Simulation summary

Calculations on La3In2Ga2 (010) (C2/m, monoclinic) (10.4 Å slab) with optPBE-vdW yield a work function of 3.26 eV.
With v2-sregTM, we obtain for TaSnSe2 (11-20) (P63/mmc, hexagonal) (6.8 Å slab) (remark: doubtful) a work function of 4.37 eV.
Calculations on the (100) surface of CoCu2Al4 (C2/m) (12.5 Å film) with GGA-PBEsol yield a work function of 4.19 eV.
Calculations on Ag3CuAl2 (110) (P4mm, tetragonal) (10.7 Å slab) with r²SCAN yield a work function of 4.48 eV.
Calculations on WPt5Cu4 (110) (P4/mmm, tetragonal) (7.8 Å slab) with GGA-PBEsol yield a work function of 5.23 eV.
With HSEsol, we obtain for Ce2Pd2Pb (100) (P4/mbm, tetragonal) (7.8 Å slab) a work function of 2.85 eV.
With GGA-PBEsol, we obtain for Ru3Ir2Co (10-10) (P-3m1, trigonal) (4.6 Å slab) a work function of 4.94 eV.
Calculations on Ti2Si (10-10) (P63/mmc, hexagonal) (15.2 Å slab) with GGA-PBEsol yield a work function of 4.22 eV.
With r²SCAN, we obtain for a (10-10) film of TaW6 (about 10 Å thick ({541} on the underlying cubic axes), with Re for the outermost W) a work function of 4.64 eV.
With r²SCAN+SOC, we obtain for ThZn4 (100) (I4/mmm, tetragonal) (6.3 Å slab) a work function of 4.02 eV.
Calculations on Sc4S (10-11) (R-3m, rhombohedral) (8.8 Å slab) with HSE12s (remark: doubtful: the cells may differ in a second way, such as a distortion that only some of them made, so their differences needn't come from the stated change) yield a work function of 3.60 eV.
With HSE06, we obtain for the (10-11) surface of V2WMo2 (R-3m) (3.6 Å film) a work function of 3.69 eV.
With r²SCAN, we obtain for TiMoAl4 (001) (Imma, orthorhombic) (12.1 Å slab) a work function of 4.28 eV.
Calculations on Ti5NbCo6 (010) (Immm, orthorhombic) (9.7 Å slab) with N12 yield a work function of 3.96 eV.
With GGA-PBEsol, we obtain for NbWGe4 (110) (C2/m, monoclinic) (12.4 Å slab) a work function of 4.85 eV.
Calculations on ZrAgAl (11-20) (P63/mmc, hexagonal) (4.5 Å slab) with r²SCAN yield a work function of 4.32 eV.
When Cr2B (phase not stated) is measured, the work function is 2.46 eV (thermionic emission). Calculations on tetragonal Cr2B (101) (6.5 Å slab) with HSE06 yield a work function of 4.11 eV.
With HSE06, we obtain for Zr2Ti2N3 (001) (C2/m, monoclinic) (10.2 Å slab) a work function of 3.50 eV.
Calculations on MgAg2In (110) (Fm-3m, cubic) (4.7 Å slab) with r²SCAN yield a work function of 4.14 eV.
Calculations on Ir4CuAl5 (110) (P4/mmm, tetragonal) (8.4 Å slab) with HSE06 yield a work function of 5.09 eV.
Calculations on the (11-20) surface of SrMgAuAg (R3m) (7.0 Å film) with r²SCAN yield a work function of 3.42 eV.
With mBEEF, we obtain for ScCrAs2 (11-20) (R-3m, rhombohedral) (3.8 Å slab) a work function of 4.54 eV.
With r²SCAN, we obtain for the (110) surface of TaMn2Ge (Fm-3m) (6.2 Å film) a work function of 4.41 eV.
Calculations on ZrPdAg (100) (I4mm, tetragonal) (8.7 Å slab) with GGA-PBEsol yield a work function of 4.06 eV.
With LDA, we obtain for the (010) surface of La3Ni4Ga2 (C2/m) (6.3 Å film) a work function of 3.11 eV.
Calculations on Hf4CN (110) (I41md, tetragonal) (5.3 Å slab) with vdW-DF2 yield a work function of 3.91 eV.
With r²SCAN+D3(BJ)-ATM+SOC, we obtain for the (001) surface of Zr2Pd2Au (Cmcm) (4.9 Å film) a work function of 3.95 eV.
Calculations on BaSbAs (11-20) (P3m1, trigonal) (9.6 Å slab) with GGA-PBEsol yield a work function of 3.46 eV.
Calculations on the (110) surface of TiV2Mo (F-43m) (8.6 Å film) with HSE06 yield a work function of 4.71 eV.
Calculations on a slab model of the (110) surface of Ni2CuSb (thickness ≈ 10 Å, Au substituted for the outermost Cu) with MS-PBEl yield a work function of 4.71 eV.
Calculations on V2In (110) (I4/mmm, tetragonal) (11.2 Å slab) with GGA-PBEsol yield a work function of 4.55 eV.
With GGA-PBEsol, we obtain for the (110) surface of Pt2Ni3Al5 (P2/m) (10.9 Å film) a work function of 4.58 eV.